Computed values

According to r²SCAN on r²SCAN+rVV10 geometries, an F atom (in F5W; bonded to W, and to Ru of the surface; one of 2 alike) of the adsorbed product of the step WF6 → WF5* + F* on Ru(0001) with one hcp-bound O atom per four top-layer Ru atoms (2×2 periodicity) (θ = 0.99 nm⁻²) (remark: the product may have lower forms) has a net Bader charge of the fluorine atom in the ground state of -0.68 e, a Bader charge on core-ionised F, counting the hole's positive charge of -0.02 e and a Bader electron gain ΔN of the adsorbate in response to core ionization (overestimates the transferred charge) of 0.57.
According to r²SCAN on r²SCAN+rVV10 geometries, a surface F atom (bonded to Zn; 2.4 Å below the adsorbate-free surface's top heavy atom) beside reacted SiCl4 (split into Cl3Si (on O) and Cl (on Zn)) on fluorinated wurtzite-phase ZnO(101̄0) carrying 11.9 F/nm² (θ = 0.75 nm⁻²) (remark: the surface is metastable, as it has a lower form; other products may be lower) has a net Bader charge of the fluorine atom in the ground state of -0.81 e and a Bader charge on core-ionised F, counting the hole's positive charge of -0.08 e.